DFT results

At the HSE06 on r2SCAN geometries level, the coherent twin boundary on (111) in GaP (F-43m) (a rotation twin) shows a step in an electron's potential energy across the fault (going towards the cation face) of 0.000 eV.
According to HSE06 on r2SCAN geometries, the coherent twin boundary on (111) in CdTe (F-43m) (a rotation twin, under 2% tensile biaxial strain in the plane) has a step in an electron's potential energy across the fault (going towards the cation face) of 0.017 eV.